Formula, Symmetry, Case, Method, Remark, Result
Ru2GeSn, P4/mmm, "neutral Ge vacancy, 32-atom cell, from the pure elements", PBEsol, -, E_f 1.90 eV
Ta2Pd, P4/nmm, "neutral B interstitial, 24-atom cell, Ta-rich", r2SCAN+SOC, doubtful: it includes the strain energy of another functional's geometry, E_f 0.43 eV
LaVO4, I41/a, "(001) surface, 11.9 Å film", HSE06, -, surface energy per unit area 0.61 J/m²
HfCoSi, P4/nmm, -, PBEsol, -, average DOS within approximately ±0.4 eV of the Fermi level 0.665 states/eV per atom
K2AuAgO4 (potassium gold silver oxide), "Amm2, #38", "(010) surface plane, slab thickness = 6.4 Å", HSEsol, -, calculated min. direct gap 2.005 eV
In2Ga4Te3S3, "Cm, #8", -, HSE06+D3, -, mean atomic volume 27.6 A^3/atom
HfSn2SiO8, "I-4m2, #119", "neutral vacancy on the Si sublattice (V_Si), 48-atom supercell", PBEsol, -, net magnetic moment of the simulation cell (spin only) 4 μ_B; largest atomic spin magnetic moment 0.644 μ_B
Mn-Fe-Co compound Mn2Fe7Co, "P1, #1", -, BEEF-vdW, -, magnetic moment per atom 1.92 μB per atom
ordered Zr0.75Ti0.25Te2, "C2/m, #12", "neutral vacancy on the Zr sublattice (V_Zr) (site 1 of 2), 24-atom supercell", r2SCAN+D3(BJ), -, average DOS within approximately ±0.4 eV of the Fermi level 0.485 states/eV per atom
CeRuSiH, "P4/nmm, #129", "(100) surface plane, slab thickness = 8.3 Å", PBEsol, -, average DOS within approximately ±0.2 eV of the Fermi level 1.476 states/eV per atom; spin polarization around the Fermi energy 38.16 %; largest atomic spin magnetic moment 0.345 μ_B
chalcopyrite magnesium silicon arsenide, -, "Bi on the Mg site (Bi_Mg), on 1 of 16 sublattice sites", r²SCAN, -, lattice parameter a 5.975 Å; lattice parameter c 10.58 Å; average of the 4 shortest interatomic distances from the doping site 2.849 Å; relative change in volume per atom 0.920 %
Al5P2Sb3, I-4m2, "(100) surface, 4.2 Å film", LDA, -, ionisation energy 5.18 eV
LiSnS2 (lithium tin sulfide), "R-3m, #166", -, LDA, -, average DOS within approximately ±0.2 eV of the Fermi level 0.354 states/eV per atom; mean Fermi velocity ⟨vF⟩ 5.086 10⁵ m/s
MgMnP (magnesium manganese phosphide), "P4/nmm, #129", "(100) surface plane, slab thickness = 9.3 Å", HSEsol, -, average DOS within approximately ±0.2 eV of the Fermi level 0.210 states/eV per atom; spin polarization around the Fermi energy -39.26 %; largest atomic spin magnetic moment 3.949 μ_B
β-gallium(II) selenide, -, "Co on the Se site (Co_Se), on 1 of 16 sublattice sites", r2SCAN+rVV10, "doubtful: the moment doesn't fit the electron count, so bands are partly filled on this k-mesh", net magnetic moment of the simulation cell (spin only) 1.375 μ_B; largest atomic spin magnetic moment 1.773 μ_B
Y-Fe-Ga compound Y4FeGa12, "Im-3m, #229", "neutral vacancy on the Ga sublattice (V_Ga) (5-fold site), 34-atom host supercell, chemical potentials taken from the elemental phases", HSE06, doubtful: it includes the strain energy of another functional's geometry, E_f 1.41 eV